CaMg3C4O12 (R32); PBE0; band gap by PBE0 7.82 eV
InNaGe2O6 (C2/c); PBE0; band gap by PBE0 5.10 eV
LaB3N4 (P-62c); PBE0; band gap by PBE0 3.39 eV
tetragonal barium cyanamide; PBE0; band gap by PBE0 4.55 eV